r²SCAN gives the (1 0 0) face of tetragonal Fe2NiAs (space group I4/mmm) (film thickness 7.0 Å) an electron work function of 4.39 eV. MS0 gives a neutral Ru-on-Rh antisite (site 1 of 2) in RuRh3 (space group I4/mmm) (32-atom cell, Rh-rich) (remark: doubtful: it includes the strain energy of another functional's geometry) an energy of formation of -0.07 eV. r²SCAN gives the (11-20) face of rhombohedral Ti2NbMoC4 (space group R-3m) (film thickness 6.1 Å) a density of states N(E) averaged over approximately EF ± 0.2 eV of 0.522 states/eV per atom. EV93 predicts that the (1 1 0) face of triclinic La3AuS6 (space group P-1) (film thickness 10.7 Å) (remark: doubtful: the cells may differ in a second way, such as a distortion that only some of them made, so their differences needn't come from the stated change) has a conduction band minimum below the vacuum level of 4.06 eV. r2SCAN+SOC predicts that Cu2HgSnS2Te2 (space group Fmm2) has a density of states N(E) averaged over approximately EF ± 0.4 eV of 0.144 states/eV per atom. HSE gives the (1 0 0) face of orthorhombic Mn3Ga2Al (space group Cmmm) (film thickness 3.8 Å) a magnetic moment of 1.99 Bohr magnetons per atom. GGA-PBEsol predicts that a neutral missing Cr atom (site 3 of 3) in trigonal CrHfCN (space group P3m1) (48-site supercell) has a density of states N(E) averaged over approximately EF ± 0.4 eV of 0.510 states/eV per atom, a spin polarization P close to the Fermi level of 51.65 %, a net μ_spin per cell of 22.6 μ_B and a largest local magnetic moment (spin contribution) of 2.099 μ_B. r2SCAN+SOC gives a neutral missing Si atom in tetragonal SrZn2AlSi (space group I4mm) (25-atom supercell, elemental reference states) an energy of formation of 1.89 eV. PET-OMat-S (machine-learned potential) gives Au2GaSb (space group I-42d) (remark: doubtful: the cell is unstable against strain in DFT) an elastic stiffness coefficient c11 of 47.31 GPa, an elastic stiffness coefficient c12 of 44.84 GPa, an elastic stiffness coefficient c13 of 74.80 GPa, an elastic stiffness coefficient c33 of 176.3 GPa and an elastic stiffness coefficient c44 of 0.60 GPa. GGA-PBEsol gives the (0 0 1) face of tetragonal Ti4O5 (space group I4/m) (film thickness 6.2 Å) an electron work function of 2.20 eV. GGA-PBEsol predicts that monoclinic WCr5 (space group C2/m) has a bulk modulus B of 285 GPa. HSE gives tetragonal Pd5Au4Bi (space group P4/mmm) (remark: doubtful: it includes the strain energy of another functional's geometry) an E_f of -0.20 eV atom⁻¹. AM05 predicts that neutral antisite Ca on the Hf sublattice in hexagonal CaHfCu4Al2 (space group P-6m2) (32-site supercell) has a density of states N(E) averaged over approximately EF ± 0.4 eV of 0.457 states/eV per atom. r2SCAN+rVV10 gives Ge-site Zn in tetragonal germanium disulfide (GeS2) (space group I-42d) (1 out of 10) a computed max. energy gap near EF of 2.357 eV and a computed E_gap (HOMO-LUMO) of 0.000 eV. When undoped GeS2 (amorphous) is measured, the optical gap is 3.07 eV. HSEsol gives the (11-20) face of rhombohedral CaZn (space group R-3m) (film thickness 8.7 Å) a computed energy band gap of 0.00 eV. SevenNet-l3i5 (machine-learned potential) gives Au-site Cu in tetragonal Au2In3Sb (space group P-4m2) (1 out of 8) a substitution energy of 0.47 eV. MACE-MPA-0 (machine-learned potential) predicts that the (1 1 0) face of tetragonal Fe5Co4Pd (space group P4/m) (film thickness 9.0 Å) has a surface energy γ of 2.56 J/m2. MEAM (force field) predicts that the (10-10) face of rhombohedral Mg5Y (space group R32) (film thickness 9.6 Å) has a surface energy γ of 1.00 J/m2. GGA-PBEsol predicts that monoclinic Ag2In2GeO6 (space group C2/m) has an E_f of -1.23 eV atom⁻¹. MACE-MPA-0 (machine-learned potential) predicts that W4Mn3Cr5Ge2Si2 (space group Fmm2) has an E_f of -0.04 eV atom⁻¹. GGA-PBEsol gives the (1 0 0) face of tetragonal LiSrBi (space group P4/nmm) (film thickness 12.0 Å) a surface energy γ of 0.74 J/m2. PBEsol+D3 gives Al substituting for Sn in SnS2 (space group I-42d) (1 in 10) (remark: doubtful: it includes the strain energy of another functional's geometry) a substitution energy of -0.95 eV. MACE-MPA-0 (machine-learned potential) gives Cu-site Au (site 1 of 2) in hexagonal Cu6ZnGa (space group P-6m2) (1 out of 18) a substitution energy of -0.02 eV. r2SCAN+D3(BJ)+SOC predicts that Zr substituting for Sr in Sr2Pt2Sn (space group P-1) (1 in 12) has a density of states N(E) averaged over approximately EF ± 0.4 eV of 0.503 states/eV per atom. HSE predicts that a neutral Ga-on-Al antisite (site 2 of 5) in GaAl5P3As3 (space group Pm) (24-atom cell) has a computed max. energy gap near EF of 2.028 eV and a computed E_gap (HOMO-LUMO) of 2.028 eV. GAM predicts that a sheet of AlPSiS (remark: doubtful) has a valence band maximum below the vacuum level of 6.31 eV. GGA-PBEsol gives the (0 1 0) face of monoclinic Ag2SbF8 (space group C2/m) (film thickness 7.7 Å) a density of states N(E) averaged over approximately EF ± 0.2 eV of 0.346 states/eV per atom. DFT-LDA predicts that neutral antisite Ga on the P sublattice in orthorhombic Ga3NP2 (space group Imm2) (30-atom supercell, elemental reference states) (remark: doubtful: it includes the strain energy of another functional's geometry) has an energy of formation of 2.24 eV. r²SCAN gives a neutral missing Zn atom (5-fold site) in tetragonal ordered BaMg0.5Zn1.5Al2 (space group P-4m2) (30-atom supercell, elemental reference states) an energy of formation of 1.37 eV. GGA-PBEsol gives InGaSb2 (space group I-42d) an E_f of -0.09 eV atom⁻¹. BEEF-vdW predicts that Ir2AuSi2 (space group I4/mmm) (remark: doubtful: it includes the strain energy of another functional's geometry) has an E_f of -0.44 eV atom⁻¹. r²SCAN gives Te-site As (site 3 of 7) in triclinic Cd3Zn4Te7 (space group P1) (1 out of 14) a unit-cell parameter a of 4.375 Å, a unit-cell parameter b of 7.675 Å, a length of lattice vector c of 13.43 Å, an average distance from the dopant site to its 4 nearest neighbors of 2.549 Å and a volume change per atom of -1.816 %.